With HSE, we obtain for O on N's site in beta-Si3N4 in P63/m (2c (on the threefold axis) N site, charge -1) (remark: its small supercell probably lowers the symmetry) a length of each of the 2 shortest O–Si contacts, counting neighbors of O and of its unrelaxed position of 1.63 Å, a spring constant for stretching between oxygen and each of the 2 closest silicon atoms adjacent to it or to its initial position of 22.7 eV/Å², an O–Si distance for the 3rd nearest Si atom among the neighbors of O and of its initial site of 3.45 Å and an O–Si stretching force constant for the 3rd nearest Si among the neighbors of O and of its initial site of -0.5 eV/Å².
With r²SCAN-D4//ωB97X-D3(BJ), we obtain for the pre-reaction adduct for gas-phase formation of MoO2(OH)Br and SiBr(OSiH3)3 from MoO2Br2 and Si(OH)(OSiH3)3 (singlet; second reactant: a molecular model of a lone silanol; surface modeled: silica) (remark: not checked against measurements) a ΔH(298 K) relative to separated reactants of -34.7 kJ/mol.
With r²SCAN-D4/SMD//B3LYP-D4, we obtain for the wet-etch reaction in which HF2⁻(aq) breaks the Si-Si bond of silicon native oxide modeled as a SiH(OSiH3)2-SiH3 cluster (3 extra explicit H2O, [etchant] = 1 M, associative pathway) (remark: this method missed its lab check; rough, as its top isn't a saddle) an overall free-energy barrier ΔG‡ (25 °C, largest climb from the reactants or any earlier minimum) of 59.5 kJ/mol and a log10 of the Eyring rate constant per bond (s⁻¹) at 25 °C and 1 M etchant of 2.4.
Calculations on the gas-phase ion-pair formation e⁻ + MoO(acac) → Mo(acac)⁺ + O⁻ + e⁻ (acac: acetylacetonato) with r²SCAN-D4//ωB97X-D3(BJ) (remark: not checked against measurements; a ground state's spin is unsure) yield a 0 K thermochemical threshold energy of 11.17 eV.
With rev-vdW-DF2//r²SCAN+rVV10, we obtain for the reaction MoO2Cl2 → MoO2Cl2* (between the inhibitors) at a full inhibitor layer of benzotriazole (bound by benzotriazole → C6H4N3* + ½ H2; 5.0 per nm²), less one molecule per cell, on bare TiN(100) (1.78 nm² cell) (remark: not checked against measurements; its electronic state is in doubt; the top may be a constrained point on the way into the layer) an activation barrier relative to the adsorbed state of 1.21 eV.
Calculations on a surface Ga atom (bonded to 4 N, and to Hf of the adsorbate; 1.2 Å below the adsorbate-free surface's top heavy atom) beside the adsorbed product of the step HfCl4 → HfCl3* + Cl* on clean GaN(10-10) slab (surface coverage 1.01 nm⁻²) with PBEsol ΔSCF on r²SCAN+rVV10 geometries (remark: its lab check passed, but had no case like this; its calibration, in a metal, may not carry over; the product may have lower forms) yield a BE(Ga 2p3/2) relative to E_vac of the surface prior to adsorption (single-line experimental calibration) of 1121.97 eV.
Calculations on the reaction C5HF6O2* + H2 → Hhfac + H* at a full inhibitor layer of hexafluoroacetylacetone (enol) (bound by Hhfac → C5HO2F6* + ½ H2; 2.6 per nm²) on bare Mo(110) slab (in-plane cell area 1.54 nm²) with RPBE//r²SCAN+rVV10 (remark: r2SCAN+rVV10 missed its lab check on layers' densities and losses) yield an activation barrier relative to the adsorbed state of 1.23 eV, an E_TS relative to the separated reactants of 1.24 eV, a largest E_a from a path minimum of 2.12 eV, a ΔE_r for forming the adsorbed products from the non-interacting reactants of 0.31 eV, a reaction energy including product desorption, relative to the separated reactants of -0.29 eV and a by-product desorption energy of -0.59 eV.
Calculations on a free-standing [110] nanowire (d = 0.95 nm) of cubic Pt-Al compound PtAl in P213 (periodic Al17Pt17 cell of 34 atoms, current parallel to the wire, at 300 K) with PBEsol on rescaled r²SCAN geometries (remark: not checked against measurements; partly reconstructed from the ideal cut; very sensitive to the Fermi level) yield a ballistic conductance G_b with E_F shifted by -0.2 eV of 2.36 G₀, a ballistic conductance G_b with E_F shifted by -0.1 eV of 2.05 G₀, a ballistic conductance G_b with E_F shifted by +0.1 eV of 2.30 G₀ and a ballistic conductance G_b with E_F shifted by +0.2 eV of 1.88 G₀.
Calculations on the reaction CHCHO* → HCO* + CH* on Ru(0001) with optB88-vdW//rev-vdW-DF2 (remark: the same calculation in rev-vdW-DF2 missed its lab check) yield an E_a from the adsorbed reactant of 0.52 eV.
Calculations on (dimethylamino)trimethylsilane adsorbed on SiOCH, modeled as methylated amorphous SiO2 with 2.8 Si-CH3 and 1.4 OH per nm² (in-plane cell area 1.45 nm²) with HSE06-D3(BJ)//r²SCAN+rVV10 (remark: not checked against measurements; one patch of a glass that a learned potential made; the slab may have a lower form) yield a molecular adsorption energy (negative if bound) of -0.88 eV.
With r²SCAN on r²SCAN+rVV10 geometries, we obtain for a surface O atom (bonded to H and 2 Ga, and to Hf of the adsorbate; donating an H bond to O; 1.8 Å below the adsorbate-free surface's top heavy atom) beside the adsorbed product of the step O-H* + Hf(NMe2)4 → O-Hf(NMe2)3* + HNMe2 on hydroxylated β-Ga2O3(010), with 5.8 terminal OH and 5.8 bridging OH per nm² (coverage 0.73 per nm²) (remark: the product may have lower forms) an initial-state Bader charge of O (no core hole) of -1.32 e and a Bader charge on O in the core-hole state, including the charge of the hole of -0.89 e.
With HSE06 on r²SCAN geometries, we obtain for an O atom (bonded to 1 In, 1 Ga and 1 Zn; 2.79 Å from the defect) at interstitial H (charge -1; as a hydroxyl; nearest metals Ga at 2.5 Å, Ga at 2.5 Å, Zn at 2.6 Å, Zn at 3.0 Å and In at 3.3 Å) in glassy InGaZnO4 (remark: such values missed their lab check; a learned potential made the glass; it may ionize in a larger cell; metals trap two of the electrons, and in HSE06 such forms are almost never as stable as charge +1; includes a lasting rearrangement of the glass) a ¹⁷O quadrupolar coupling constant C_Q of 5.05 MHz.
Calculations on one Cl atom replacing one O atom in amorphous In-Ga-Zn oxide (In:Ga:Zn atomic ratio 3:2:1) (O site, original bond lengths 1.82 Å (Ga), 1.88 Å (Zn), 2.14 Å (In)) with r²SCAN (remark: a learned potential made the glass; not checked against measurements; one site in one model) yield a reaction energy for filling the oxygen vacancy with ½Cl2 (charge state 0 → +1, Fermi level at the CBM, negative if favorable) of -1.78 eV and a reaction energy for filling the oxygen vacancy with ½Cl2 (charge state +2 → +1, Fermi level at the CBM, negative if favorable) of -1.38 eV.
With rev-vdW-DF2//PBE0-D3(BJ), we obtain for the gas-phase reaction HfF4 → HfF3 + F (remark: not checked against measurements) a Δ_rH(298 K) of 676.9 kJ/mol.
Calculations on pseudomorphic W on bare θ-TaN(0001), ending in Ta with r²SCAN+rVV10 (remark: this method missed its lab check on wetting; the slab's magnetism may be an artefact) yield a per-atom energy of deposited monolayer 1 relative to the unstrained bulk metal (negative if the film wets the substrate) of 0.42 eV, a layer-resolved formation energy per atom, ML 2, relative to unstrained bulk metal of 0.23 eV, a layer-resolved formation energy per atom, ML 3, relative to unstrained bulk metal of 0.40 eV, a γ(1 ML/substrate) − γ(bare substrate), with μ_metal = E_bulk of 0.90 J/m^2 and an adsorption energy per atom of the first monolayer, free-atom reference (positive = exothermic) of 7.93 eV.
Calculations on orthorhombic scandium nickel germanide ScNiGe in Pnma (at the r2SCAN equilibrium geometry, lattice constants ordered b < a < c) with LAK + Boltzmann transport with a constant mean free path (remark: not checked against measurements) yield a three-axis average of the transverse orbital MR at a field-mean free path product of 100 T nm of 1.6 %, a three-axis average of the transverse orbital MR at a field-mean free path product of 1000 T nm of 33 %, an ordinary (orbital) longitudinal magnetoresistance averaged over three axes at a field–mean-free-path product of 100 T nm of 0.84 % and an ordinary (orbital) longitudinal magnetoresistance averaged over three axes at a field–mean-free-path product of 1000 T nm of 17 %.
Calculations on Ir on Mo's site in amorphous MoN (mean over sites) with RPBE on r²SCAN geometries (remark: not checked against measurements; a learned potential made the glass; some hops don't start from their lowest state; some hops end in hardly any well; sites were chosen for an easy hop of the host's atom) yield a migration barrier into a neighboring Mo vacancy of 1.07 eV.
Calculations on the reaction Rh(acac)3* → Rh(CH3C(O)CHC(CH2)O)(acac)2* + H* on Rh(111) precovered with 5.7 CO per nm² (1.57 nm² cell, acac: acetylacetonate) with harmonic transition-state theory on rev-vdW-DF2 (remark: this method missed its lab check on clean surfaces' barriers; may be too fast, as any rise to the separated fragments isn't counted) yield a log₁₀ of the forward rate constant k_f (s⁻¹) at 200 °C of 9.8, a log₁₀ of the forward rate constant k_f (s⁻¹) at 300 °C of 10.4 and a log₁₀ of the forward rate constant k_f (s⁻¹) at 400 °C of 10.8.
With HSE06-D3(BJ)//r²SCAN+rVV10, we obtain for the etch step (*Ge)2(*SiCl)SiCl + Cl(g) → (*Ge)2SiCl2 + *SiCl• (Cl• breaking the Si-Si dimer bond; Ge in place of two of the site's Si neighbours) on Si(100)(2×1)-Cl, one Cl atop each dimer atom (1.18 nm² slab cell) (remark: not checked against measurements; other bonds change too; without the halogen atom's spin-orbit coupling) a ΔE from the separated reactants to the product of -1.59 eV.
With r²SCAN+rVV10 on r²SCAN geometries, we obtain for interstitial Ir in amorphous HfSiO4 (total charge +3, E_F halfway between the band edges, sample mean over cells with the metal at each cell's lowest-energy site) (remark: not checked against measurements; a learned potential made the glass) a solution energy referenced to bulk Ir of 5.33 eV and an incorporation energy relative to an isolated Ir atom of -2.25 eV.
Calculations on gaseous CrO⁺ (quartet, cation of: chromium monoxide) with ωB97X-D3(BJ) yield a Cr–O distance of 1.554 Å.
Calculations on an In atom (bonded to 5 O; to 6 O without the defect; 2.85 Å from the defect) at an O vacancy holding one H (charge +1; as H on metal; the missing O was bonded to 4 In and 1 Zn; nearest metals Zn at 1.9 Å, In at 2.4 Å, In at 2.6 Å, In at 2.8 Å and In at 2.8 Å) in In-Zn-O in the amorphous phase (In:Zn at. ratio 5:1) with LAK on r²SCAN geometries (remark: such values missed their lab check, which had only other elements; a learned potential made the glass) yield a ¹¹⁵In NQCC (C_Q) of 214 MHz.
With RPBE ΔSCF on r²SCAN+rVV10 geometries, we obtain for an O atom (bonded to C, and to Cu of the surface) of intact adsorbed acetone on bare Cu(111) (coverage 1.14 per nm²) (remark: not checked against measurements) a core-level O 1s binding-energy shift (relative to O bonded to C in gaseous acetone, after adding the adsorbate-free surface's work function) of -1.42 eV.
With RPBE//r²SCAN+rVV10, we obtain for the etch step HCl(g) → Cl (on 1 Ti) + H (on 1 O) (HCl splitting its H-Cl bond, starting over Ti and O) on fluorinated anatase TiO2(001), with 4.7 terminal F per nm² (1.28 nm² cell) (remark: not checked against measurements) an E_a from the adsorbed state of 0.23 eV, a transition state energy with respect to the separated reactants of 0.63 eV, a reverse activation energy of 0.39 eV and a highest overall barrier between any state and a later state on the energy profile of 0.63 eV.
Calculations on the reaction MoO(NH)Cl2* + H* → MoO(NH)Cl* + HCl* on Mo/N-terminated β-Mo2N(001) with r²SCAN+rVV10//rev-vdW-DF2 (remark: this method puts whole depositions too far uphill) yield a reaction energy relative to isolated adsorbed species, without coadsorbate interactions of 2.47 eV.
Calculations on an unsupported (101) nanosheet comprising 6 cationic layers of t-HfO2 (P42/nmc) (indexed on a 3.6 × 3.6 × 5.2 Å cell, bare, doped with 1 Nb for Hf and 1 N for O per 45 Å² cell, dopants in the second cation layer) with r²SCAN+rVV10 (remark: not checked against measurements; the doped film is only metastable) yield a minimum separation d_min between niobium and nitrogen atoms of 1.89 Å and a mean change in the vectors of bonds distant from the dopant sites of 0.02 Å.
With scalar-relativistic r²SCAN, we obtain for a two-atom system of uncharged Sc and Re in free space (lowest-lying state found, unrestricted orbitals) a number of excess majority-spin electrons at a distance of 0.3 Å of 2, a number of excess majority-spin electrons at a distance of 0.35 Å of 0.00, a number of excess majority-spin electrons at a distance of 0.4 Å of 0.00, a number of excess majority-spin electrons at a distance of 0.45 Å of 0.00, a number of excess majority-spin electrons at a distance of 0.5 Å of 0.00 and a number of excess majority-spin electrons at a distance of 0.6 Å of 0.00.
With r²SCAN+rVV10, we obtain for the band of the antisymmetric N-H stretch of NH2 bonded to two Hf (4 modes per cell) on aminated monoclinic HfO2(001), with 3.8 bridging NH2 and 3.8 bridging OH per nm² (1.1 nm² per periodic cell) (remark: such values missed their lab check in r2SCAN+rVV10) an intensity-weighted average harmonic wavenumber of 3557 cm⁻¹, a fundamental frequency in the Morse oscillator model of 3400 cm⁻¹ and a harmonic frequency with H replaced by D of 2618 cm⁻¹.
Calculations on an In atom (bonded to 6 O at 2.08 to 2.37 Å) in amorphous In-Ga-Zn-O (In:Ga:Zn = 2:1:1) (sample 5, generated by quenching, no defect introduced) with LAK on r²SCAN geometries (remark: such values missed their lab check, which had only other elements; a learned potential made the glass) yield a ¹¹⁵In NQCC (C_Q) of 177 MHz.
With RPBE, we obtain for Co replacing Al at the coincidence interface of Al3Sc(111) with O-terminated α-quartz SiO2(0001) (interfacial solute density of one atom per 0.87 nm², 3:4 surface cells in coincidence at 30°, SiO2 side strained by 1.7% and 1.7%) (remark: not checked against measurements; an idealized interface, with no sites tried inside the SiO2; the partner has distorted; a lower structure may exist; the solute relaxes over 1 Å off that site) a segregation energy at the most stable site, relative to a substitutional site in bulk Al3Sc (negative = favorable segregation) of -1.15 eV.
Calculations on the TS of the oxidative addition RhCl(CO)(g) + N2H4(g) → Rh(NH2)2Cl(CO)(g) (singlet pathway) with ωB97X-D3(BJ) (remark: spin-contaminated) yield an absolute frequency of the imaginary mode of 904 cm⁻¹, a Hirshfeld charge of the first reactant fragment of -0.09 e and a magnitude of the net spin population on the first reactant's atoms of 0.44.
Calculations on a Ga atom (neighbours O at 1.86, 1.92, 1.92, 2.04 and 2.13 Å; nearest metal Ga at 3.01 Å; 4.83 Å from the defect) at an O vacancy holding two H (charge +1; as H2; the missing O was bonded to 3 Ga; nearest metals Ga at 1.7 Å, Ga at 2.6 Å, Ga at 2.8 Å, Ga at 2.9 Å and Ga at 3.4 Å) in Ga-Zn-O in the amorphous phase (Ga:Zn at. ratio 5:1) with LAK on r²SCAN geometries (remark: a learned potential made the glass; this form is never the stable one in HSE06) yield a l = 0 component of the spin population in the atom's PAW augmentation sphere of 0.003 electrons, a spin-up minus spin-down p occupancy of the atom's PAW sphere of 0.002 electrons and a d-orbital spin population in the atom's PAW sphere of 0.001 electrons.